Simulation summary

Formula & Space group & Case & Method & Remark & Segregation energy at the site closest to the fault plane (negative = bound) [eV] & ΔE$_{seg}$ (most favorable site near the fault, negative = segregation favored) [eV] \\
\hline
Ru & P6$_3$/mmc & vacancy on the Ru site at the (0001) I$_1$ SF & PBEsol on r2SCAN geometries & not checked against measurements; the reference site may not be converged & -0.142 & -0.158 \\